Computed values

a-InGaZnO4 (6.9 OH/nm²), Zn atom (in C2H5Zn; bonded to C, and to 2 O of the surface) of the adsorbed product of the step O-H* + ZnEt2 → O-ZnEt* + C2H6, areal coverage of 0.86 per square nanometer by r2SCAN ΔSCF on r2SCAN+rVV10 geometries (remark: not checked against measurements; one small patch, and a learned potential made the glass; the surface is metastable, as it has a lower form; the product may have lower forms) -> core-level Zn 2p3/2 binding-energy shift (relative to Zn bonded to 2 C in gaseous ZnEt2) -1.55 eV, initial-state part of the Zn 2p3/2 shift (relative to Zn bonded to 2 C in gaseous ZnEt2) -0.61 eV, final-state (screening) part of the Zn 2p3/2 shift (relative to Zn bonded to 2 C in gaseous ZnEt2) -0.94 eV
ZnO(0001) (wurtzite, hydroxylated, 5.6 bridging OH/nm²), surface Zn atom (bonded to 3 O, and to N of the adsorbate; 1.2 Å below the adsorbate-free surface's top heavy atom) beside the adsorbed product of the step O-H* + Sn(NMe2)4 → O-Sn(NMe2)3* + HNMe2, areal coverage of 0.92 per square nanometer by PBEsol ΔSCF on r2SCAN+rVV10 geometries (remark: its lab check passed, but had no case like this; the slab has an unscreened polarization field; the slab's own field lowers the top's lines by roughly 0.2 eV against the substrate's; the product may have lower forms) -> Zn 2p3/2 relative binding energy (substrate line set to zero) 0.12 eV
bare NiSi(010), in the setting Pnma, whose b is the shortest axis, Zn atom (in CH3Zn; bonded to C, and to 2 Si and 2 Ni of the surface) of reacted ZnMe2 (split into CH3Zn (on Ni and Si) and CH3 (on Si)), coverage 0.89 per nm² by r2SCAN ΔSCF on r2SCAN+rVV10 geometries (remark: not checked against measurements; the thin slab distorts; the surface is metastable, as it has a lower form; other products may be lower) -> core-level Zn 2p3/2 binding-energy shift (relative to Zn bonded to 2 C in gaseous ZnMe2, after adding the adsorbate-free surface's work function) -2.72 eV, initial-state part of the Zn 2p3/2 shift (relative to Zn bonded to 2 C in gaseous ZnMe2, after adding the adsorbate-free surface's work function) 0.87 eV, final-state (screening) part of the Zn 2p3/2 shift (relative to Zn bonded to 2 C in gaseous ZnMe2, after adding the adsorbate-free surface's work function) -3.59 eV